Task: estimate the rev-vdW-DF2 result for AlH₃(N(CH₃)₃) on the O-covered Ru(0001) surface (9.8 O nm⁻²) (lateral cell area: 1.02 nm²) (remark: it may split as it lands).
Answer: shortest adsorbate-to-substrate Al–Ru bond distance 2.47 Å, shortest adsorbate-to-substrate H–Ru bond distance 1.72 Å, Al–N bond length in the adsorbate 1.97 Å, C–N bond length in the adsorbate 1.49 Å and longest Al–H bond in the adsorbed species 1.81 Å

Q: What does rev-vdW-DF2 give for the Al(CH₃CH(CH₂)CH₃)Cl fragment adsorbed on the (110) surface of RuAl terminated by both aluminum and ruthenium?
A: The shortest adsorbate-to-substrate Al–Ru bond distance is 2.44 Å, the shortest bond from adsorbate Al to surface Al is 2.73 Å, the shortest adsorbate-to-substrate Cl–Ru bond distance is 2.59 Å, the Al–C bond length in the adsorbate is 2.01 Å, the r(C–C) within the adsorbate is 1.53 Å and the C–H bond length in the adsorbate is 1.15 Å.